Simulation summary

Within LAK with a full core hole on r²SCAN geometries, an O atom (neighbours Ga at 1.83 Å (which has 5 O), In at 2.10 Å (6 O), In at 2.15 Å (5 O)) in amorphous InGaZnO4 (cooled at 3 K/ps) (defect-free, quenched sample 7, 1 eV broadening, energy scale calibrated to ZnO's measured peak) (remark: such values missed their lab check; a learned potential made the glass) is found to have an onset of the O K-edge absorption (where the cross-section reaches 0.25 Mb) of 531.70 eV, a centroid of the O K-edge absorption (over 528 to 548 eV) of 538.63 eV, a peak energy of the O K-edge absorption (1st of 2 peaks) of 533.4 eV and a peak energy of the O K-edge absorption (2nd of 2 peaks) of 538.1 eV.
Within r²SCAN with half a core hole, an O atom (neighbours Ga at 1.89 Å (which has 4 O), Ga at 1.90 Å (4 O), Ga at 1.96 Å (4 O)) in amorphous Ga-Zn oxide (Ga:Zn = 5:1) (defect-free, quenched sample 4, 1 eV broadening, energy scale calibrated to ZnO's measured peak) (remark: such values missed their lab check; a learned potential made the glass) is found to have an onset of the O K-edge absorption (where the cross-section reaches 0.25 Mb) of 532.99 eV, a centroid of the O K-edge absorption (over 528 to 548 eV) of 539.04 eV, a peak energy of the O K-edge absorption (1st of 3 peaks) of 534.9 eV, a peak energy of the O K-edge absorption (2nd of 3 peaks) of 537.5 eV and a peak energy of the O K-edge absorption (3rd of 3 peaks) of 539.4 eV.
An O atom (neighbours Zn at 2.05 Å (which has 5 O), In at 2.12 Å (6 O), In at 2.20 Å (6 O), In at 2.28 Å (6 O)) in amorphous In-Zn-O with In:Zn = 5:1 (defect-free quenched configuration #1, spectral broadening 1 eV, measured ZnO peak used as the energy calibration standard) was studied in r²SCAN with half a core hole (remark: such values missed their lab check; a learned potential made the glass), where its onset of the O K-edge absorption (where the cross-section reaches 0.25 Mb) equals 531.38 eV, its centroid of the O K-edge absorption (over 528 to 548 eV) equals 538.28 eV, its peak energy of the O K-edge absorption (1st of 3 peaks) equals 533.1 eV, its peak energy of the O K-edge absorption (2nd of 3 peaks) equals 534.9 eV and its peak energy of the O K-edge absorption (3rd of 3 peaks) equals 537.7 eV.